Computed values

Formula; Symmetry; Theory; Result
YRh2PtB; P4/mmm, tetragonal; DFT (r2SCAN); "interband ε2 (0.5 eV) 8.9; interband ε2 (0.75 eV) 13; interband ε2 (1 eV) 18; interband ε2 (1.25 eV) 29; interband ε2 (1.5 eV) 32; interband ε2 (2 eV) 29"
Lu2Ni2In; P4/mbm, tetragonal; DFT (r2SCAN); "shear modulus 43.5 GPa; Young's modulus 114 GPa; Poisson ratio 0.31; density 10.4 g/cm³; hydrostatic bulk modulus 97.6 GPa; universal anisotropy index 0.48"